Simulation summary

Crystal & Symmetry & Functional & Remark & Result \\
\hline
Cu3K2RbCl6 & C2/m & r2SCAN & - & highest Γ-point phonon frequency of the simulation cell 413.5 cm-1; mixing energy relative to KCuCl2 and RbCuCl2 in the R-3m structure 0.460 meV per atom \\
Cd2PAt & I-42d & LAK & doubtful: it includes the strain energy of another functional's geometry & enthalpy of formation -0.50 eV atom⁻¹ \\
CdNi4Sb & C2/m & SOGGA & - & enthalpy of formation -0.02 eV atom⁻¹ \\
Mo3Ti2Nb4 & P-3m1 & HSE06 & - & computed E_gap 0.00 eV \\
Pt3Si2 & Cmcm & PET-OMat-S (machine-learned potential) & - & enthalpy of formation -0.67 eV atom⁻¹ \\
SnCdCu2SSe3 & Cm & TASK & - & hole effective mass mh* harmonically averaged over directions 0.234 m_0 \\
BiCuK2 & Cmcm & r2SCAN+D4 & - & volume per atom 33.5 Å³ per atom \\
GaZn2Y & Amm2 & r2SCAN+SOC & - & density of states within about 0.2 eV of the Fermi energy 0.313 states/eV per atom \\
Pd2Sn2SeS5 & Cm & LDA & doubtful: it includes the strain energy of another functional's geometry & mixing energy relative to PdSnSe3 and PdSnS3 in the C2/m structure 1.070 meV per atom \\
MgZn6S6Se & R3m & PET-OMat-S (machine-learned potential) & without LO-TO splitting & highest Γ-point phonon frequency 359 cm-1 \\
SnSi3 & P-4m2 & WC & doubtful: the gap is so narrow that the bands may be crossed or inverted & computed smallest valence-to-conduction band gap at the same k-point 0.408 eV \\
Al3VO4Cl4 & Fmm2 & MACE-MPA-0+D3(BJ) (machine-learned potential) & without LO-TO splitting & highest Γ-point phonon frequency 741 cm-1 \\